a free-standing (001) film of 6 cation layers cut from monoclinic (P21/c) ZrO2 (with 2 × (O added as a peroxide) on each face per 27 Å² cell) was studied in one-shot HSE06 on r²SCAN+rVV10 orbitals and geometries (remark: not checked against measurements; the k-mesh can miss a band edge), where its depth of the bulk conduction band minimum below the mean vacuum level of the two faces equals 4.23 eV.
a Pbcn Hf₀.₅Zr₀.₅O₂ (110) slab in vacuum (4 cation layers) (indices defined for lattice constants 5.0, 5.7, 5.2 Å, hafnium and zirconium occupying alternate planes, nothing adsorbed) was studied in HSE06 on r²SCAN+rVV10 geometries (remark: not checked against measurements; the k-mesh can miss a band edge), where its depth of the bulk conduction band minimum below the mean vacuum level of the two faces equals 1.31 eV.
Within one-shot HSE06 on r²SCAN+rVV10 orbitals and geometries, a freestanding HfO₂ membrane with (001) faces and 6 cation layers, derived from the polar oIII polymorph (Pca2_1) (polar axis [001], adsorbates: F⁻ (positive face) and H⁺ (negative face), 1 each per 26 Å²) (remark: not checked against measurements; sensitive to the arrangement of H; the k-mesh can miss a band edge) is found to have an E_vac − E_CBM(bulk) at the positive polar face of 1.25 eV and an EA (bulk band edge, negative polar face) of 1.34 eV.